Calculated properties

| Compound | System | Method | E$_{def}$(sheet) [eV] | Total m$_{spin}$ [μB] |
|---|---|---|---|---|
| one Ar atom on free-standing graphene with a four-atom hole (one C and its three neighbours) | at the transition state for passing through | r²SCAN+rVV10 | 1.01 | 2 |